Relaxed structures from a DFT study of the reaction H(g) + NH2* → NH* + H2(g) (abstraction by a radical) at a surface Si atom at a step's edge on otherwise H-covered 4H-SiC(000-1) with bilayer steps

They can include metastable forms and reference structures, such as a clean host or a free molecule. Learned potentials proposed many of the starting structures, and made any amorphous part.

A slab (C80H73NSi80), relaxed in r2SCAN+rVV10 with the first 96 atoms held:
234
Lattice="12.2996 0 0 0 21.3035 0 0 0 20" pbc="T T F"
H 0 0 6
H 3.075 0 6
H 6.15 0 6
H 9.225 0 6
H 1.537 2.663 6
H 4.612 2.663 6
H 7.687 2.663 6
H 10.762 2.663 6
H 0 5.326 6
H 3.075 5.326 6
H 6.15 5.326 6
H 9.225 5.326 6
H 1.537 7.989 6
H 4.612 7.989 6
H 7.687 7.989 6
H 10.762 7.989 6
H 0 10.652 6
H 3.075 10.652 6
H 6.15 10.652 6
H 9.225 10.652 6
H 1.537 13.315 6
H 4.612 13.315 6
H 7.687 13.315 6
H 10.762 13.315 6
H 0 15.978 6
H 3.075 15.978 6
H 6.15 15.978 6
H 9.225 15.978 6
H 1.537 18.641 6
H 4.612 18.641 6
H 7.687 18.641 6
H 10.762 18.641 6
Si 0 0 7.49
Si 3.075 0 7.49
Si 6.15 0 7.49
Si 9.225 0 7.49
Si 1.537 2.663 7.49
Si 4.612 2.663 7.49
Si 7.687 2.663 7.49
Si 10.762 2.663 7.49
Si 0 5.326 7.49
Si 3.075 5.326 7.49
Si 6.15 5.326 7.49
Si 9.225 5.326 7.49
Si 1.537 7.989 7.49
Si 4.612 7.989 7.49
Si 7.687 7.989 7.49
Si 10.762 7.989 7.49
Si 0 10.652 7.49
Si 3.075 10.652 7.49
Si 6.15 10.652 7.49
Si 9.225 10.652 7.49
Si 1.537 13.315 7.49
Si 4.612 13.315 7.49
Si 7.687 13.315 7.49
Si 10.762 13.315 7.49
Si 0 15.978 7.49
Si 3.075 15.978 7.49
Si 6.15 15.978 7.49
Si 9.225 15.978 7.49
Si 1.537 18.641 7.49
Si 4.612 18.641 7.49
Si 7.687 18.641 7.49
Si 10.762 18.641 7.49
C 0 1.775 8.117
C 3.075 1.775 8.117
C 6.15 1.775 8.117
C 9.225 1.775 8.117
C 1.537 4.438 8.117
C 4.612 4.438 8.117
C 7.687 4.438 8.117
C 10.762 4.438 8.117
C 0 7.101 8.117
C 3.075 7.101 8.117
C 6.15 7.101 8.117
C 9.225 7.101 8.117
C 1.537 9.764 8.117
C 4.612 9.764 8.117
C 7.687 9.764 8.117
C 10.762 9.764 8.117
C 0 12.427 8.117
C 3.075 12.427 8.117
C 6.15 12.427 8.117
C 9.225 12.427 8.117
C 1.537 15.09 8.117
C 4.612 15.09 8.117
C 7.687 15.09 8.117
C 10.762 15.09 8.117
C 0 17.753 8.117
C 3.075 17.753 8.117
C 6.15 17.753 8.117
C 9.225 17.753 8.117
C 1.537 20.416 8.117
C 4.612 20.416 8.117
C 7.687 20.416 8.117
C 10.762 20.416 8.117
Si 0 1.779 10.002
Si 3.074 1.778 10.002
Si 6.15 1.779 10.002
Si 9.225 1.778 10.002
Si 1.537 4.441 9.998
Si 4.611 4.44 9.995
Si 7.688 4.439 9.995
Si 10.762 4.441 9.998
Si 0 7.104 9.999
Si 3.073 7.104 9.997
Si 6.15 7.106 10.007
Si 9.226 7.104 9.997
Si 1.537 9.762 9.999
Si 4.618 9.757 10.007
Si 7.681 9.757 10.007
Si 10.762 9.762 9.999
Si 0 12.423 9.998
Si 3.075 12.422 9.998
Si 6.15 12.423 9.997
Si 9.224 12.422 9.998
Si 1.538 15.089 10.008
Si 4.612 15.089 10.008
Si 7.687 15.089 10.008
Si 10.762 15.089 10.008
Si 0 17.747 10.014
Si 3.075 17.747 10.014
Si 6.15 17.747 10.014
Si 9.225 17.747 10.014
Si 1.537 20.422 9.986
Si 4.612 20.422 9.986
Si 7.687 20.422 9.986
Si 10.762 20.422 9.986
C 1.537 0.888 10.59
C 4.612 0.889 10.59
C 7.687 0.889 10.59
C 10.762 0.888 10.59
C 0 3.554 10.591
C 3.074 3.554 10.591
C 6.15 3.555 10.59
C 9.225 3.554 10.591
C 1.537 6.216 10.583
C 4.608 6.213 10.573
C 7.691 6.213 10.573
C 10.763 6.216 10.582
C 0 8.875 10.631
C 3.074 8.874 10.631
C 9.226 8.874 10.631
C 1.537 11.534 10.63
C 4.613 11.535 10.627
C 7.687 11.535 10.627
C 10.762 11.534 10.63
C 0 14.195 10.628
C 3.075 14.195 10.628
C 6.15 14.196 10.628
C 9.225 14.195 10.628
C 0 19.537 10.567
C 3.075 19.537 10.567
C 6.15 19.537 10.567
C 9.225 19.537 10.567
C 6.15 8.867 10.667
C 1.537 16.867 10.663
C 4.612 16.867 10.663
C 7.687 16.867 10.663
C 10.762 16.867 10.663
H 1.537 0.883 11.692
H 4.612 0.883 11.692
H 7.687 0.883 11.692
H 10.762 0.883 11.692
H 0 3.558 11.693
H 3.075 3.557 11.692
H 6.15 3.558 11.692
H 9.224 3.557 11.692
H 1.536 6.201 11.682
H 4.607 6.193 11.67
H 7.692 6.193 11.67
H 10.763 6.202 11.682
H 0 19.584 11.661
H 3.075 19.584 11.661
H 6.15 19.584 11.661
H 9.225 19.584 11.661
Si 0 8.871 12.512
Si 3.073 8.879 12.509
Si 9.226 8.879 12.509
Si 1.537 11.52 12.52
Si 4.611 11.522 12.515
Si 7.689 11.522 12.515
Si 10.762 11.52 12.52
Si 0 14.176 12.517
Si 3.074 14.176 12.516
Si 6.15 14.175 12.516
Si 9.225 14.176 12.516
Si 6.15 8.869 12.575
Si 1.537 16.845 12.564
Si 4.612 16.845 12.564
Si 7.687 16.844 12.564
Si 10.762 16.845 12.564
H 0 7.469 13.039
H 3.07 7.474 13.038
H 9.229 7.474 13.038
C 1.535 9.739 13.12
C 4.604 9.749 13.12
C 7.696 9.749 13.12
C 10.764 9.739 13.121
C 0 12.4 13.117
C 3.074 12.402 13.115
C 6.15 12.4 13.114
C 9.225 12.402 13.115
C 1.537 15.053 13.114
C 4.612 15.052 13.114
C 7.687 15.052 13.114
C 10.762 15.053 13.115
C 0 17.603 13.313
C 3.075 17.603 13.313
C 6.15 17.602 13.313
C 9.225 17.602 13.313
H 0 18.694 13.302
H 3.075 18.693 13.303
H 6.15 18.693 13.302
H 9.224 18.693 13.302
N 6.149 7.379 13.443
H 5.312 6.842 13.597
H 6.983 6.838 13.594
H 1.538 9.741 14.219
H 10.761 9.741 14.22
H 4.594 9.758 14.219
H 7.706 9.757 14.219
H 0 12.408 14.218
H 3.078 12.407 14.215
H 6.15 12.405 14.215
H 9.222 12.407 14.215
H 1.537 15.04 14.215
H 4.612 15.04 14.215
H 7.687 15.039 14.215
H 10.762 15.04 14.216
H 0 17.301 14.369
H 3.075 17.301 14.369
H 6.15 17.3 14.369
H 9.225 17.3 14.369

A slab (C80H72NSi80, net moment 1 μB), relaxed in r2SCAN+rVV10 with the first 96 atoms held:
233
Lattice="12.2996 0 0 0 21.3035 0 0 0 20" pbc="T T F"
H 0 0 6
H 3.075 0 6
H 6.15 0 6
H 9.225 0 6
H 1.537 2.663 6
H 4.612 2.663 6
H 7.687 2.663 6
H 10.762 2.663 6
H 0 5.326 6
H 3.075 5.326 6
H 6.15 5.326 6
H 9.225 5.326 6
H 1.537 7.989 6
H 4.612 7.989 6
H 7.687 7.989 6
H 10.762 7.989 6
H 0 10.652 6
H 3.075 10.652 6
H 6.15 10.652 6
H 9.225 10.652 6
H 1.537 13.315 6
H 4.612 13.315 6
H 7.687 13.315 6
H 10.762 13.315 6
H 0 15.978 6
H 3.075 15.978 6
H 6.15 15.978 6
H 9.225 15.978 6
H 1.537 18.641 6
H 4.612 18.641 6
H 7.687 18.641 6
H 10.762 18.641 6
Si 0 0 7.49
Si 3.075 0 7.49
Si 6.15 0 7.49
Si 9.225 0 7.49
Si 1.537 2.663 7.49
Si 4.612 2.663 7.49
Si 7.687 2.663 7.49
Si 10.762 2.663 7.49
Si 0 5.326 7.49
Si 3.075 5.326 7.49
Si 6.15 5.326 7.49
Si 9.225 5.326 7.49
Si 1.537 7.989 7.49
Si 4.612 7.989 7.49
Si 7.687 7.989 7.49
Si 10.762 7.989 7.49
Si 0 10.652 7.49
Si 3.075 10.652 7.49
Si 6.15 10.652 7.49
Si 9.225 10.652 7.49
Si 1.537 13.315 7.49
Si 4.612 13.315 7.49
Si 7.687 13.315 7.49
Si 10.762 13.315 7.49
Si 0 15.978 7.49
Si 3.075 15.978 7.49
Si 6.15 15.978 7.49
Si 9.225 15.978 7.49
Si 1.537 18.641 7.49
Si 4.612 18.641 7.49
Si 7.687 18.641 7.49
Si 10.762 18.641 7.49
C 0 1.775 8.117
C 3.075 1.775 8.117
C 6.15 1.775 8.117
C 9.225 1.775 8.117
C 1.537 4.438 8.117
C 4.612 4.438 8.117
C 7.687 4.438 8.117
C 10.762 4.438 8.117
C 0 7.101 8.117
C 3.075 7.101 8.117
C 6.15 7.101 8.117
C 9.225 7.101 8.117
C 1.537 9.764 8.117
C 4.612 9.764 8.117
C 7.687 9.764 8.117
C 10.762 9.764 8.117
C 0 12.427 8.117
C 3.075 12.427 8.117
C 6.15 12.427 8.117
C 9.225 12.427 8.117
C 1.537 15.09 8.117
C 4.612 15.09 8.117
C 7.687 15.09 8.117
C 10.762 15.09 8.117
C 0 17.753 8.117
C 3.075 17.753 8.117
C 6.15 17.753 8.117
C 9.225 17.753 8.117
C 1.537 20.416 8.117
C 4.612 20.416 8.117
C 7.687 20.416 8.117
C 10.762 20.416 8.117
Si 0 1.779 10.002
Si 3.075 1.779 10.002
Si 6.15 1.781 10.003
Si 9.225 1.78 10.002
Si 1.538 4.441 9.999
Si 4.613 4.442 9.998
Si 7.687 4.442 9.998
Si 10.762 4.441 9.999
Si 0 7.102 10
Si 3.076 7.1 10
Si 6.15 7.096 10.003
Si 9.224 7.1 10
Si 1.537 9.76 9.999
Si 4.614 9.757 10.002
Si 7.686 9.757 10.002
Si 10.762 9.76 9.999
Si 0 12.422 9.998
Si 3.074 12.422 9.998
Si 6.15 12.423 9.997
Si 9.225 12.422 9.998
Si 1.537 15.089 10.008
Si 4.612 15.089 10.008
Si 7.687 15.089 10.008
Si 10.762 15.089 10.008
Si 0 17.747 10.014
Si 3.075 17.747 10.014
Si 6.15 17.747 10.014
Si 9.225 17.747 10.014
Si 1.537 20.423 9.986
Si 4.612 20.423 9.986
Si 7.687 20.423 9.986
Si 10.762 20.423 9.986
C 1.537 0.889 10.59
C 4.612 0.889 10.591
C 7.687 0.889 10.591
C 10.762 0.889 10.59
C 0 3.554 10.591
C 3.075 3.554 10.591
C 6.15 3.555 10.591
C 9.225 3.554 10.591
C 1.537 6.216 10.583
C 4.609 6.214 10.578
C 7.691 6.214 10.578
C 10.763 6.216 10.583
C 0 8.874 10.632
C 3.074 8.873 10.632
C 6.15 8.869 10.649
C 9.225 8.873 10.632
C 1.537 11.533 10.63
C 4.613 11.533 10.629
C 7.687 11.533 10.629
C 10.762 11.533 10.63
C 0 14.195 10.628
C 3.075 14.195 10.628
C 6.15 14.195 10.628
C 9.225 14.195 10.628
C 0 19.537 10.567
C 3.075 19.537 10.567
C 6.15 19.537 10.567
C 9.225 19.537 10.567
C 1.537 16.866 10.664
C 4.612 16.866 10.664
C 7.687 16.866 10.664
C 10.762 16.866 10.664
H 1.537 0.883 11.692
H 4.612 0.884 11.692
H 7.687 0.883 11.692
H 10.762 0.883 11.692
H 0 3.558 11.692
H 3.077 3.559 11.692
H 6.15 3.566 11.692
H 9.223 3.559 11.692
H 1.538 6.199 11.682
H 4.634 6.197 11.677
H 7.666 6.197 11.677
H 10.762 6.199 11.682
H 0 19.584 11.661
H 3.075 19.584 11.661
H 6.15 19.585 11.661
H 9.225 19.584 11.661
Si 0 8.87 12.512
Si 3.069 8.868 12.511
Si 6.15 8.881 12.526
Si 9.23 8.867 12.511
Si 1.536 11.518 12.519
Si 4.611 11.523 12.515
Si 7.688 11.523 12.515
Si 10.763 11.518 12.519
Si 0 14.175 12.516
Si 3.075 14.176 12.516
Si 6.15 14.176 12.516
Si 9.225 14.176 12.516
Si 1.537 16.844 12.564
Si 4.612 16.844 12.564
Si 7.687 16.844 12.564
Si 10.762 16.844 12.564
H 0 7.469 13.04
H 3.065 7.469 13.041
H 9.235 7.468 13.041
C 1.536 9.739 13.121
C 4.604 9.743 13.124
C 7.695 9.742 13.125
C 10.764 9.739 13.121
C 0 12.4 13.117
C 3.074 12.4 13.116
C 6.15 12.399 13.116
C 9.225 12.399 13.117
C 1.537 15.051 13.115
C 4.612 15.051 13.115
C 7.687 15.051 13.115
C 10.762 15.051 13.115
N 6.151 7.262 13.213
C 0 17.601 13.313
C 3.075 17.601 13.313
C 6.15 17.602 13.313
C 9.225 17.601 13.313
H 0 18.692 13.301
H 3.075 18.692 13.3
H 6.15 18.692 13.299
H 9.225 18.692 13.3
H 6.146 7.311 14.235
H 1.536 9.74 14.22
H 10.764 9.74 14.22
H 4.601 9.755 14.224
H 7.698 9.754 14.224
H 0 12.407 14.217
H 3.076 12.406 14.217
H 6.15 12.407 14.216
H 9.224 12.406 14.217
H 1.538 15.039 14.216
H 4.612 15.039 14.216
H 7.687 15.039 14.216
H 10.762 15.039 14.216
H 0 17.301 14.37
H 3.075 17.302 14.37
H 6.15 17.303 14.37
H 9.225 17.301 14.37
